Calculated properties

Sr-Zr co-doped wurtzite GaN with 8.33% Sr and 8.33% Zr on the cation sites, zero stress, one Ga<sub>40</sub>Sr<sub>4</sub>Zr<sub>4</sub>N<sub>48</sub> special quasirandom structure (SQS) by PBEsol (remark: not checked against measurements) -> longitudinal sound speed along c at open circuit 6.95 km/s
wurtzite ZnS doped with 4.17% Cd on the cation sites, zero stress, one Zn<sub>46</sub>Cd<sub>2</sub>S<sub>48</sub> special quasirandom structure (SQS) by HSE06 (remark: not checked against measurements) -> longitudinal sound speed along c at open circuit 5.86 km/s
Mg-Si co-doped wurtzite Al<sub>0.67</sub>Sc<sub>0.33</sub>N with 2.08% Mg and 2.08% Si on the cation sites, zero stress, one Al<sub>30</sub>Sc<sub>16</sub>SiMgN<sub>48</sub> special quasirandom structure (SQS) by r2SCAN -> longitudinal sound speed along c at open circuit 8.84 km/s
w-GaN with 2.08% P on the anion sublattice, Ga<sub>48</sub>PN<sub>47</sub> supercell, cell shape and volume relaxed to zero stress by LDA (remark: not checked against measurements) -> longitudinal sound speed along c at open circuit 8.08 km/s
lanthanum-doped wurtzite Zn<sub>0.67</sub>Mg<sub>0.33</sub>O (4.17% of the cation sites) with 2.08% compensating cation vacancies, zero stress, one Zn<sub>29</sub>Mg<sub>16</sub>La<sub>2</sub>O<sub>48</sub> special quasirandom structure (SQS) by r²SCAN+rVV10 (remark: not checked against measurements) -> longitudinal sound speed along c at open circuit 6.37 km/s
indium-doped wurtzite Zn<sub>0.67</sub>Mg<sub>0.33</sub>O (4.17% of the cation sites) with 2.08% compensating cation vacancies, zero stress, one Zn<sub>29</sub>Mg<sub>16</sub>In<sub>2</sub>O<sub>48</sub> special quasirandom structure (SQS) by HSE06 (remark: not checked against measurements) -> longitudinal sound speed along c at open circuit 6.13 km/s